Simulation summary

LC-ωPBE predicts that C48H20Cl4 in P-1 has a calculated band gap of 6.65 eV. DFT-PBEsol gives Co5Ni2 in C2/m a density of states N(E) averaged over approximately EF ± 0.2 eV of 1.002 states/eV per atom, a spin polarisation near the Fermi level of -69.95 % and a highest spin moment of any atom of 1.628 μB. rMS-RPBEl predicts that Sc3YGaN5 in Imm2 (remark: doubtful: the cell isn't fully relaxed) has an effective mass of electrons of 0.30 m_e. hybrid DFT (HSE06) predicts that In5AlAs2P4 in P1 has an effective mass of electrons of 0.09 m_e.